Calculated properties

r2SCAN meta-GGA run on WSi₃C₄ (#156), under biaxial strain of +2.25% in the (0001) plane finished: electronic DOS in a window of about ±0.4 eV centered on the Fermi energy = 0.176 states/eV per atom, mean in-plane stress σ∥ (positive = tensile) = 10.98 GPa
r2SCAN meta-GGA run on GeInSbSe₄ (#119) finished: electronic DOS in a window of about ±0.2 eV centered on the Fermi energy = 0.156 states/eV per atom